First-principles data

compound & symmetry & system & method & remark & result \\
\hline
wurtzite AlN with Zn on 16.7% of the cation sites and Zr on 16.7% of the cation sites & - & (0001) film at -2% biaxial strain, one quasi-random Al32Zn8Zr8N48 cell, lowest unconstrained path found for polarization reversal in 48 formula units & HSE06 on r²SCAN+rVV10 geometries & not checked against measurements & activation barrier for ferroelectric switching 65.7 meV per formula unit \\
tetragonal (P42/nmc) Hf0.75Zr0.25O2 with Ca on 6.25% of the cation sites and compensating vacancies on 3.12% of the O sites & - & stress-free, one quasi-random Hf23Zr7Ca2O62 cell & r2SCAN & the same calculation in r2SCAN+rVV10 missed its lab check; the tetragonal cell is distorted, and is tetragonal only on average; linear only in small fields & mean static k value at fixed strain 31.7; ε_min^S (static, smallest principal value) 27.0; middle eigenvalue of the static dielectric tensor at fixed strain 28.9; largest principal static dielectric constant at fixed strain 39.1 \\
single Ca atom on unsupported 1H-phase WSe2 monolayer with a W vacancy and three of the Se atoms bonded to it also missing, cut from the upper face & - & at the first-order saddle point of the penetration path & r²SCAN+rVV10 & - & z coordinate relative to the sheet's mid-plane -0.70 Å; QTAIM charge of Ca 1.38 e; Hirshfeld spin moment of Ca 0.00 Bohr magnetons; total magnetisation 0.0 Bohr magnetons; shortest calcium–selenium distance 2.71 Å; shortest calcium–tungsten distance 3.17 Å \\
monoclinic ZrO2 & - & Fe-on-Zr substitution, defect charge -1, spin magnetic moment 5 μB & r2SCAN & - & Fe displacement from the ideal lattice site 0.12 Å \\
gaseous TiCpMe2 & - & name: (cyclopentadienyl)dimethyltitanium & binary-encounter-Bethe (BEB) theory on G0W0 levels//ωB97X-D3(BJ) & not checked against measurements & total EI cross section (50 eV) 22.3 Å²; total EI cross section (70 eV) 23.3 Å²; total EI cross section (100 eV) 22.5 Å²; total EI cross section (200 eV) 17.7 Å²; total EI cross section (500 eV) 10.3 Å²; total EI cross section (1000 eV) 6.24 Å² \\
reaction Ir(C2H4)2(Cp)* → Ir(C2H4)(Cp)* + C2H4* on Ir(111) precovered with 7.4 O per nm² & - & A = 1.61 nm² & r²SCAN+rVV10//rev-vdW-DF2 & the same calculation in rev-vdW-DF2 missed its lab check on clean surfaces' barriers; the barrier may be far too high, as the path may not begin at the reactant's lowest pose; DFT didn't follow the whole path & Ea from the adsorbed reactant 1.38 eV \\
amorphous In-Zn mixed oxide with a molar In-to-Zn ratio of 1:2 & - & O atom (bonded to 3 In and 1 Zn at 2.02 to 2.30 Å), quenched, defect-free, sample ID 3 & HSE06 on r²SCAN geometries & such values missed their lab check; a learned potential made the glass & C_Q(¹⁷O) 3.13 MHz \\
added Na atom in a-Pd80Si20 & - & initially placed in the largest voids and relaxed, averaged over sites & RPBE on r²SCAN geometries & not checked against measurements; a learned potential made the glass & solution energy referenced to bulk Na 0.55 eV; solution energy at the saddle point of the lowest-barrier hop, relative to bulk Na 1.41 eV \\
single Zr atom on suspended single-layer GaSe with one V_Se in the top face & - & - & r²SCAN+rVV10 & this method missed its lab check; a lower state that displaces an atom of the sheet isn't counted & binding energy at the most stable site, relative to the free atom (positive = bound) 5.42 eV; E_f at the lowest-energy site (μ_Zr = bulk Zr) 0.54 eV; lowest-energy-site energy with respect to an adatom on the pristine monolayer -0.75 eV \\
monoclinic HfO2 & P21/c, monoclinic & Ca-on-Hf substitution paired with the H interstitial, total spin moment of 1 μB in the -2 charge state and 0 μB in the -3 charge state, with a metastable structure in the -2 charge state & r²SCAN + one-dimensional multiphonon theory with HSE06 coupling & one charge is never the lowest (negative U); the pair isn't bound at some charges; the host also self-traps holes; from an extrapolated curve; other routes probably dominate; near or past the s-wave limit, so it only shows fast capture; depends on where the coupling is taken; such values missed their lab check badly, and real capture can be far faster & direct multiphonon hole capture cross-section at 300 K, charge state -3 6.4e-14 cm² \\
I41/amd TiO2 (anatase) as a freestanding (101) slab 6 cation layers thick & - & 2×1 cell, bare, 2 Sc_Ti + 1 V_O per 39 Å² cell, dopants in the second cation layer & one-shot HSE06 on r²SCAN+rVV10 orbitals and geometries & not checked against measurements; the k-mesh can miss a band edge & IP (surface near the dopants) 7.84 eV; ionization energy I of the face farther from the dopants 8.38 eV \\
dimer-reconstructed Si(100)-(2×1) surface with each dimer atom capped by one H & - & etch step Cl2(g) → Cl (held as an anion, near the surface but with no covalent bond to it) + Cl (on its neighbour Si), with the surface's Si-Si parted (the first reaction of Cl2 near the Si-Si back bond of (*Si)2(*SiH)SiCl), cell area 1.18 nm² & HSE06-D3(BJ)//r²SCAN+rVV10 with a CCSD(T) cluster correction & not checked against measurements; a structure isn't fully relaxed & adsorption energy before reaction (negative if bound) -0.29 eV; E(product) − E(separated reactants) 0.89 eV \\